{"compound": "BaCuScS3", "space_group": "Cmcm", "system": "holes", "method": "HSE06 with spin–orbit coupling", "maximum power factor divided by relaxation time at 300 K with a Seebeck coefficient magnitude of at least 100 μV/K [×10¹⁰ W/(m K² s)]": 6.2}